With DFT (PBE), we obtain for N at the O position (site 3 of 4) in HfSn3O8 (P2/m, no. 10) (6.25% N-doped) a lattice constant a of 4.856 angstrom, a b of 3.238 angstrom, a c of 9.709 angstrom, an average distance from the dopant site to its 3 nearest neighbors of 2.133 angstrom and a change in cell volume per atom of 0.996 %.
Calculations on Al at the Hg position in HgZnSe2 (R3m, no. 160) (-1% biaxial strain in the (0001) plane (cubic {111}), 1 in 7 substituted) with SevenNet-l3i5 (machine-learned potential) yield a substitution energy E_sub of -1.9 eV.